Q: What does HSE06 ΔSCF give for an added F atom (bonded to 1 Si at 1.62 Å; 0.3 Å into the amorphous SiO2 from the interface) at a Si dangling bond (backed by three Si, a centre of the Pb family) with added F (charge 0; 0.3 Å into the Si0.75Ge0.25 from the interface) in a stack of SiO₂/Si₀.₇₅Ge₀.₂₅(110) strained to Si (remark: atoms' shifts narrowly missed their lab check; one small model of the interface)?
A: The core-level F 1s binding energy (from the valence band maximum of Si0.75Ge0.25, calibrated to one measured line) is 685.10 eV.

Task: estimate the PBEsol on HSE06 geometries result for Ga on Si's site next to Ge on Si's site in α-quartz SiO2 (P3221) (charge 0, spin 1/2, about C1 symmetry, nucleus: Si with 4 O at 1.60 to 1.62 Å, 3.62 Å from the atom with the most spin) (remark: HSE06, which gave the structure, may spread the hole too far; the isotropic part lacks core polarization).
Answer: isotropic ²⁹Si hyperfine coupling a 1.92 MHz and axial ²⁹Si hyperfine coupling b (A∥ = a + 2b) -0.27 MHz

Q: What does harmonic transition-state theory on RPBE//rev-vdW-DF2 give for the elementary step Ru(C2H5)Cp(CO)2* → Ru(CH3CH)Cp(CO)2* + H* on the Ru(0001) surface precovered with 5.0 C₂H₅ species per nm² (supercell area of 1.59 nm²) (remark: the layer rearranges into a higher form than its reference, and a lower one may exist; the search may have missed a lower arrangement of the layer; any barrier to entering the layer is left out; may be too fast, as any rise to the separated fragments isn't counted)?
A: The log10 of the reaction probability per collision from the gas (300 °C, if the layer doesn't block it) is -36.8.

Q: What does r²SCAN on r²SCAN+rVV10 geometries give for a surface C atom (bonded to H and 3 C; 0.1 Å above the adsorbate-free surface's top heavy atom) beside reacted acetylacetone (enol) (split into C5H7O2 (on C) and H (on C)) on clean diamond(100)-(2×1) surface with symmetric dimers (adsorbed at an areal density of 0.99/nm²) (remark: other products may be lower)?
A: The Bader charge of C (ground state) is -0.02 e and the Bader charge of C (with the core hole, counting its charge) is -0.99 e.

Task: estimate the rev-vdW-DF2//r²SCAN+rVV10 result for GeH₄ adsorption complex on hydroxylated wz-ZnO(101̄0) (3.0 terminal OH/nm², 3.0 bridging OH/nm², 3.0 H₂O/nm²) (coverage 0.75 × 10¹⁴ cm⁻², molecular state) (remark: not checked against measurements).
Answer: adsorption energy (negative if bound) -0.24 eV

Q: What does r²SCAN with HSE06 band edges give for a palladium-for-silicon substitution in ZrSiO₄ (I4₁/amd) (remark: the carriers may be the host's own; a charge may not be stable)?
A: The highest stable charge is 2 e.

Task: estimate the PBEsol (partly with r²SCAN force constants) + T-matrix result for a hafnium-for-aluminum substitution in cubic AlSb (charge state +1) (remark: not checked against measurements; the defect's scattering is probably a little low; a charged defect's resonance can depend on the cell's size).
Answer: lowest resonant phonon-scattering frequency (sharp or broad, from the scattering phase shifts) 1.2 THz

Q: What does r²SCAN + one-dimensional multiphonon theory with HSE06 coupling give for Ge on Si's site next to interstitial H in beta-Si3N4 (P63/m) (net spin 0 μB at charge +1 and 1 μB at charge 0) (remark: it has rearranged away from the named sites; one charge is never the lowest (negative U); one vibration describes it poorly; from an extrapolated curve; other routes probably dominate; such values missed their lab check badly, and real capture can be far faster)?
A: The direct multiphonon capture cross-section at 300 K (electron capture at charge +1) is 1.6e-22 cm².

Q: What does RPBE on rescaled r²SCAN geometries give for an extra Ar atom in amorphous Ti35Al15N50 (in one cell, at the highest saddle of the easiest endless path, with nearby atoms Ti 2.20, Al 2.32, Ti 2.33, N 2.41 Å away, without zero-point energy) (remark: not checked against measurements; for H in metallic glasses such barriers are mostly above the measured ones; a learned potential made the glass)?
A: The activation energy of permeation (per atom, from Ar gas) is 7.60 eV.

Q: What does hybrid DFT (HSE06) give for N on O's site next to N on O's site in InGaZnO4 (P2/m) (Ga and Zn ordered in rows, charge -1, spin 1/2, on the O site with 2 Ga and 2 Zn at a mean 2.03 Å and the O site with 2 Ga and 2 Zn at a mean 2.03 Å, about C1 symmetry, nucleus: Ga with 4 O at 1.87 to 2.19 Å and 1 N at 1.91 Å, 1.91 Å from the atom with the most spin) (remark: the isotropic part lacks core polarization)?
A: The principal ⁶⁹Ga hyperfine value (smallest in size) is -125 MHz, the principal ⁶⁹Ga hyperfine value (middle in size) is -129 MHz and the principal ⁶⁹Ga hyperfine value (largest in size) is -131 MHz.

Q: What does ωB97M-V/C-PCM//B3LYP-D4 give for In–N bond cleavage in In(OH)₂(H₂O)-NHIn(OH)₂(H₂O) (a cluster model of InN) by HCl in aqueous solution (pathway with the new ligand coordinating to the metal first, 3 additional explicit waters, preformed etchant complex at 1 mol/L) (remark: this method missed its lab check; the metal has fewer neighbors than in many solids, so may react far more easily than its film; the metal may hold too few waters; ωB97M-V's barriers on metals are below measured ones; forms with a further bridge, which can be much lower, were left out)?
A: The Gibbs energy barrier at 25 °C (largest rise from the reactants or any minimum reached first) is 63.0 kJ/mol and the log10 of the Eyring rate per bond in s⁻¹ (25 °C, 1 mol/L of preassociated etchant) is 1.8.

Task: estimate the DFT (r2SCAN) result for vanadium (V, which isn't a vacancy) on Si's site in 3C-SiC (F-43m) (in its lowest form at each charge) (remark: not checked against measurements).
Answer: lowest principal value of the elastic dipole (positive if it expands the crystal) (charge 0) 4.5 eV, middle principal value of the elastic dipole (positive if it expands the crystal) (charge 0) 4.5 eV and highest principal value of the elastic dipole (positive if it expands the crystal) (charge 0) 7.0 eV

Q: What does RPBE//rev-vdW-DF2 give for the reaction CH* → C* + H* on Al-terminated γ-TiAl(110) precovered with 15.3 Al per nm² (supercell area of 1.37 nm²)?
A: The activation barrier from the adsorbed reactant is 1.56 eV, the reverse activation barrier from the separately adsorbed products is 1.66 eV and the energy of the transition state less that on the clean surface, both relative to the gas is 0.70 eV.

Q: What does r²SCAN on r²SCAN+rVV10 geometries give for a surface Ti atom (bonded to 5 O, and to N of the adsorbate; 1.4 Å below the adsorbate-free surface's top heavy atom) beside intact adsorbed HfCp(NMe2)3 on hydroxylated anatase TiO₂ (001) facet with 4.7 singly coordinated OH groups per nm² (adsorbed at an areal density of 0.78/nm²) (remark: the real surface's full reconstruction is left out; at best metastable, as a reacted form is lower; less sure, as electrons probably drifted into a level that the hole pulls down)?
A: The Bader charge of Ti (with the core hole, counting its charge) is 2.08 e.

Q: What does r²SCAN+rVV10 give for an unsupported (111) nanosheet comprising 6 cationic layers of orthorhombic Pca21-ZrO₂ (polar axis c, with 1 × (OH⁻ added on the positive face and H⁺ added on the negative face), doped with 1 Ge for Zr per 46 Å² cell, dopants in the middle layers) (remark: not checked against measurements; sensitive to the arrangement of H; its sign can depend on which middle layer the dopants took)?
A: The change on doping in the vacuum-level step (polarization's positive face minus polarization's negative face) is 0.31 eV.

Q: What does LDA on r²SCAN+rVV10 geometries give for Lu in place of Hf at the 180° domain wall on (010) in polar orthorhombic (Pca21) Hf0.5Zr0.5O2 (with the tetragonal pattern reversed and the polar layers in register, which is locally Pbca, cations ordered in planes that alternate along c, charge -1, defect at (0, 0, 0) of the non-polar parent's cell, one defect per 53 Å² of wall) (remark: not checked against measurements; uncorrected for its images' field, which can attract the wall)?
A: The binding energy to the wall (positive if they attract) is 0.030 eV and the size of its energy difference between the two domains is 0.001 eV.